a 4-atom Mg cluster on α-cristobalite SiO2(101) with 2.4 OSiMe3 and 2.4 OH per nm² (unreacted with the surface) was studied in HSE06+D3(BJ)//r2SCAN+rVV10 (remark: the same calculation in r2SCAN+rVV10 missed its lab check; the flat form isn't level), where its energy change on going from the flat-lying to the heaped or upright form equals -0.45 eV.
Within rev-vdW-DF2, a cluster of 6 indium atoms on an octahedrally coordinated (1T) HfS2 monolayer (without surface reaction) (remark: the same calculation in r2SCAN+rVV10 missed its lab check; a larger cell may hold a lower, longer shape) is found to have an energy change on going from the flat-lying to the heaped or upright form of 0.46 eV.
Within r2SCAN+rVV10, a supported W_3 cluster on bare m-WO3(001) (without surface reaction) (remark: this method missed its lab check; may include a change of the surface itself; an atom lies within the surface; rests on an intact structure that is metastable against reacting with the surface; the flat form may be barely stable, or a saddle; the flat form isn't level) is found to have an energy change on going from the flat-lying to the heaped or upright form of -0.12 eV.
Mn_2 on clean Si(100)-p(2×2) with buckled dimers (without surface reaction) was studied in rev-vdW-DF2 (remark: the same calculation in r2SCAN+rVV10 missed its lab check; may include a change of the surface itself; an atom lies within the surface), where its energy change on going from the flat-lying to the heaped or upright form equals 0.65 eV.
a 6-atom bismuth cluster supported on bare β-Si3N4(0001) (without surface reaction) was studied in r2SCAN+rVV10 (remark: this method missed its lab check; a larger cell may hold a lower, longer shape; the surface is metastable, as it has a lower form), where its energy change on going from the flat-lying to the heaped or upright form equals 1.66 eV.
Bi_4/GaAs(110) (clean surface) (without surface reaction) was studied in r2SCAN+rVV10 in VASP (remark: this method missed its lab check), where its energy change on going from the flat-lying to the heaped or upright form equals 0.76 eV.
Zn_5 on TiN(111):NH, with NH in all sites of the next N layer (without surface reaction) was studied in r2SCAN+rVV10 (remark: this method missed its lab check; an idealized termination), where its energy change on going from the flat-lying to the heaped or upright form equals -0.91 eV.
Within GGA-PBEsol, a 5-atom Sb cluster on Pt(111) (unreacted with the surface) (remark: the same calculation in r2SCAN+rVV10 missed its lab check; a larger cell may hold a lower, longer shape) is found to have an energy change on going from the flat-lying to the heaped or upright form of 2.34 eV.
Ag_4 supported on the 0.5 ML (2×1) phase of O chemisorbed in the threefold hollows of W(110) (without surface reaction) was studied in r2SCAN+rVV10 (remark: this method missed its lab check; a larger cell may hold a lower, longer shape), where its energy change on going from the flat-lying to the heaped or upright form equals -0.18 eV.
Within GGA-PBEsol, a 5-atom Bi cluster on Rh(111) (unreacted with the surface) (remark: the same calculation in r2SCAN+rVV10 missed its lab check; a larger cell may hold a lower, longer shape) is found to have an energy change on going from the flat-lying to the heaped or upright form of 2.92 eV.
Within HSE06+D3(BJ)//r2SCAN+rVV10, a 6-atom Pd cluster on monolayer MoSe2 (unreacted with the surface) (remark: the same calculation in r2SCAN+rVV10 missed its lab check) is found to have an energy change on going from the flat-lying to the heaped or upright form of 0.08 eV.